First-principles data

Formula; Symmetry; Case; Method; Result
SrBaKO6I; R3; -; PBEsol; "lowest optical phonon at the zone centre (negative if imaginary) 93.50 cm⁻¹; mean electronic relative permittivity 3.150; long-wavelength refractive index (mean over directions) 1.775; birefringence (extraordinary less ordinary index) -0.068"
Ir3SrB2; P6/mmm; -; MACE-MPA-0 (machine-learned potential); lowest optical phonon at the zone centre (negative if imaginary) 84.66 cm⁻¹
YGe3; Cmcm; (010) plane strained biaxially by +2.4%; MACE-MPA-0 (machine-learned potential); lowest optical phonon at the zone centre (negative if imaginary) -57.94 cm⁻¹
Bi4Sr4Rb3K; I4mm; (001) plane strained biaxially by +3.6%; HSE06; lowest optical phonon at the zone centre (negative if imaginary) 13.02 cm⁻¹
BaGeAs2O8; C2/m; -; r²SCAN+D3(BJ)-ATM; "lowest optical phonon at the zone centre (negative if imaginary) 69.80 cm⁻¹; mean electronic relative permittivity 3.128; long-wavelength refractive index (mean over directions) 1.769"
TeAsCl; P3m1; -; PET-MAD-S 1.6+D3(BJ) (machine-learned potential); lowest optical phonon at the zone centre (negative if imaginary) 83.09 cm⁻¹
SnIrTe; P2_1/c; -; r2SCAN; lowest optical phonon at the zone centre (negative if imaginary) 70.65 cm⁻¹
CdBa2F6; P-3m1; in the Ba2MgF6 lattice; r2SCAN; "lowest optical phonon at the zone centre (negative if imaginary) -90.06 cm⁻¹; mean electronic relative permittivity 2.677; long-wavelength refractive index (mean over directions) 1.636; birefringence (extraordinary less ordinary index) 0.010"
Li2ZnIn2Se4S; Cm; -; PET-OMat-S (machine-learned potential); lowest optical phonon at the zone centre (negative if imaginary) 37.56 cm⁻¹
SnCdCu2S2Te2; Fmm2; at 2 GPa; r2SCAN; lowest optical phonon at the zone centre (negative if imaginary) 43.09 cm⁻¹
PbIn; P4/mmm; in the InSn lattice; PBEsol; lowest optical phonon at the zone centre (negative if imaginary) 42.24 cm⁻¹
C3S2; Cmce; at 1 GPa; HSE06+D3; lowest optical phonon at the zone centre (negative if imaginary) 25.02 cm⁻¹